Simulation summary

tetragonal Rh5Cd (P4/mmm, #123), +2.4% uniaxial strain along [110], other dimensions held
functional: r2SCAN
remark: without LO-TO splitting
top zone-centre optical mode: 220 cm^-1

tetragonal HfZr2Pd (P4/mmm, #123)
functional: PET-OMat-S (machine-learned potential)
V/N: 21 Å^3/atom

NbZn2Ga (P4/mmm), -2.25% uniaxial strain along [100], other dimensions held
functional: r2SCAN
remark: without LO-TO splitting
top zone-centre optical mode: 267 cm^-1

Sr2CaNi3Si6 (C2/m)
functional: HSE06
lowest optical phonon frequency at Γ (imaginary shown as negative): 96.32 cm^-1

Heusler TiCu2Al, -1% biaxial strain in the (110) plane
functional: PET-OMAD-S (machine-learned potential)
lowest optical phonon frequency at Γ (imaginary shown as negative): 131.1 cm^-1

stannite Cu2ZnSiS4 (I-42m)
functional: r2SCAN
lowest optical phonon frequency at Γ (imaginary shown as negative): 84.98 cm^-1
mean high-frequency relative permittivity: 6.770
zero-frequency electronic refractive index (directional average): 2.602

NaAgZnSnS4 (I-4)
functional: r2SCAN
remark: doubtful
hole effective mass (harmonic mean over directions): 0.623 mₑ

rhombohedral magnesium metasilicate (R32, #155)
functional: MS0
theoretical band gap: 6.0 eV
experimental value: MgSiO3 (enstatite, Pbca): band gap = 8.8 eV (300 K, normal-incidence specular reflectance)